DFT results

ωB97M-V/SMD//B3LYP-D4 run on wet-chemical oxidation of the Ge-Ge bond in a Ge(GeH3)F2-GeH3 cluster representing germanium by aqueous HO2⁻, 1 M etchant, +3 explicit H2O, multi-step oxidation (remark: this method missed its lab check; probably too high, as this functional overestimates saddles with a long O-O bond) finished: ΔG‡ of TS2 for Ge–O formation with Ge–Ge cleavage, O–O cleavage and H transfer at 25 °C, measured from the separated reactants = 56.9 kJ mol⁻¹
ωB97M-V/SMD//B3LYP-D4 run on aqueous cleavage of the Si-N bond of Si(NHSiH3)2F-NHSiH3 (a cluster model of silicon nitride) by water (helped by NH4⁺), plus 3 explicit H2O, etchant conc. 1 M, proceeding associatively (remark: this method missed its lab check; in ωB97M-V/SMD it lies below a neighboring minimum, so is no barrier from that side) finished: Gibbs free energy change from the isolated reactants to the second transition state (hydrogen transfer) at 25 °C = 68.5 kJ mol⁻¹, TS3 Gibbs energy vs. free reactants (2 H transfers, 25 °C) = 64.0 kJ mol⁻¹